| Compound | System | Theory | Remark | Zero-phonon energy for electron capture at a centre of charge 0 [eV] | Lattice reorganization energy λ (e⁻ capture, initial q = 0) [eV] | Average vibrational quantum for electron capture by a centre of charge 0 [meV] | Lower bound on the electron–phonon coupling strength (Huang–Rhys S) for electron capture at defect charge 0 | Classical barrier for nonradiative electron capture in the 0 charge state [eV] | Vertical emission energy for radiative electron capture by the 0 state [eV] |
|---|---|---|---|---|---|---|---|---|---|
| stibnite antimony trisulfide | Sn on the Sb site, 4c lattice site at (0.35, 0.25, 0.97) in reduced coordinates | r2SCAN+rVV10 with HSE06 band edges | further charges may be stable | 1.27 | 0.45 | 24 | 18.7 | 0.36 | 0.81 |